Computed values

A surface Zn atom (bonded to O, and to 2 N of the adsorbate; 1.5 Å above the adsorbate-free surface's top heavy atom) beside the adsorbed product of the step Hf(NMe2)3* → Hf(NMe2)2* + NMe2* (earlier: Hf(NMe2)4 dissociates at its bond to NMe2) on bare wurtzite ZnO(10-10) (coverage 0.75 per nm²) was studied in PBEsol ΔSCF on r2SCAN+rVV10 geometries (remark: its lab check passed, but had no case like this; the product may have lower forms), where its Zn 2p3/2 chemical shift referenced to the substrate's own Zn 2p3/2 line equals 1.31 eV.